Computed values

CoRuCu4 (R-3m) / MACE-MPA-0 (machine-learned potential) / mean atomic volume 15 A^3/atom